Computed values

formula; space group; case; theory; result
tetragonal MnCu3Te4; P-42m; same cell size and shape as MnFe3Te4; PBEsol+DMFT; "maximum dynamically screened moment of a d shell in the paramagnetic state 3.247 μ_B; largest unscreened (instantaneous) d-shell local moment 3.506 μ_B"
orthorhombic SrCuSe2; Cmcm; -1.2% (001) biaxial strain; PBEsol+DMFT; "maximum dynamically screened moment of a d shell in the paramagnetic state 0.000 μ_B; largest unscreened (instantaneous) d-shell local moment 0.426 μ_B; quasiparticle mass enhancement 1.006"
tetragonal MnNi2Al3; P4/mmm; -; PBEsol+DMFT; "maximum dynamically screened moment of a d shell in the paramagnetic state 2.562 μ_B; largest unscreened (instantaneous) d-shell local moment 2.979 μ_B"
tetragonal Ni3Pt4Cu; P4/mmm; -; PBEsol+DMFT; "maximum dynamically screened moment of a d shell in the paramagnetic state 0.366 μ_B; largest unscreened (instantaneous) d-shell local moment 1.068 μ_B; quasiparticle mass enhancement 1.554"
orthorhombic Ba4NiAgO8; Cmmm; uniaxial strain ∥ [100]: +2%; PBEsol+DMFT; "maximum dynamically screened moment of a d shell in the paramagnetic state 0.121 μ_B; largest unscreened (instantaneous) d-shell local moment 1.208 μ_B; quasiparticle mass enhancement 1.127"
orthorhombic YCo2Si2; Fmmm; same cell size and shape as UCo2Si2; PBEsol+DMFT; "maximum dynamically screened moment of a d shell in the paramagnetic state 0.149 μ_B; largest unscreened (instantaneous) d-shell local moment 1.364 μ_B; quasiparticle mass enhancement 1.245"
tetragonal Zr2RuPt3Si4; P-4m2; under 15 GPa pressure; PBEsol+DMFT; "maximum dynamically screened moment of a d shell in the paramagnetic state 0.000 μ_B; largest unscreened (instantaneous) d-shell local moment 1.396 μ_B; quasiparticle mass enhancement 1.011"
orthorhombic FeRuGa; Amm2; -; PBEsol+DMFT; "maximum dynamically screened moment of a d shell in the paramagnetic state 2.025 μ_B; largest unscreened (instantaneous) d-shell local moment 2.460 μ_B"
orthorhombic NbV2CrN4; Cmmm; -; PBEsol+DMFT; "maximum dynamically screened moment of a d shell in the paramagnetic state 2.090 μ_B; largest unscreened (instantaneous) d-shell local moment 2.558 μ_B"
orthorhombic Cd2SnCuO4; Imm2; -; PBEsol+DMFT; "maximum dynamically screened moment of a d shell in the paramagnetic state 0.814 μ_B; largest unscreened (instantaneous) d-shell local moment 0.939 μ_B"
Rh2O3(II)-type Fe2O3; -; -1.5% (100) biaxial strain; PBEsol+DMFT; "maximum dynamically screened moment of a d shell in the paramagnetic state 4.712 μ_B; largest unscreened (instantaneous) d-shell local moment 4.738 μ_B"
orthorhombic CdNi5; Cmmm; -; PBEsol+DMFT; "maximum dynamically screened moment of a d shell in the paramagnetic state 0.293 μ_B; largest unscreened (instantaneous) d-shell local moment 1.012 μ_B; quasiparticle mass enhancement 2.249"
monoclinic Cu2WS5; C2/m; -; PBEsol+DMFT; "maximum dynamically screened moment of a d shell in the paramagnetic state 0.018 μ_B; largest unscreened (instantaneous) d-shell local moment 0.359 μ_B; quasiparticle mass enhancement 1.002"
tetragonal YRh2GaSn; P4/nmm; -; PBEsol+DMFT; "maximum dynamically screened moment of a d shell in the paramagnetic state 0.047 μ_B; largest unscreened (instantaneous) d-shell local moment 1.163 μ_B; quasiparticle mass enhancement 1.047"
rhombohedral Ti2Co3Ag2; R3m; -; PBEsol+DMFT; "maximum dynamically screened moment of a d shell in the paramagnetic state 1.773 μ_B; largest unscreened (instantaneous) d-shell local moment 1.923 μ_B"
rhombohedral Mg3PtPd8; R-3m; -; PBEsol+DMFT; "maximum dynamically screened moment of a d shell in the paramagnetic state 0.055 μ_B; largest unscreened (instantaneous) d-shell local moment 0.650 μ_B; quasiparticle mass enhancement 1.062"